Calculated properties

With PBEsol, we obtain for NaZn2 (#191) a calculated density of 4.749 g/cm3, a ⟨dNN⟩ of 2.747 Å, a lattice constant a of 4.632 Å, a c-axis length of 2.892 Å and an average Na-site bond length (14 nearest neighbors) of 3.019 Å.
With PBE+D3, we obtain for GaAlC (#216) an average volume per atom of 13.9 Å3/atom.
With PET-OMAD-S (machine-learned potential), we obtain for ZnSiN2 (R3m) an elastic stiffness constant C44 of 74.67 GPa.
With PBE+U, we obtain for SrCrNiO4 (#59) a lattice constant a of 5.981 Å, a unit-cell parameter b of 11.59 Å and a c-axis length of 5.178 Å.
Calculations on CdZn5O6 (P3m1) (at 8 GPa) with PBE yield an average volume per atom of 12.4 Å3/atom.
With LDA, we obtain for Hf3V2Se8Te2 (#156) (-0.75% uniaxial strain along [1-100]) a magnetic moment per atom of 0.15 μB/atom.
Calculations on Ag2CuSn (#25) with r2SCAN yield an electronic density of states near the Fermi level (within about 0.2 eV) of 0.244 states/eV per atom.
With LDA, we obtain for YTaO4 (yttrium tantalate) (#13) an average Y-site bond length (7 nearest neighbors) of 2.311 Å.